DFT results

- HfTiS2Se2 (P2/m): PBE+D3(BJ) frequency of the lowest Γ-point optical mode (negative values denote imaginary frequencies) 61.54 1/cm
- GeN2OSi, slab cut parallel to the (100) plane, ca. 10 Å thick, in the ordered crystal's own setting, outermost N sites occupied by Sb: PBE0@PBE calculated band gap 2.73 eV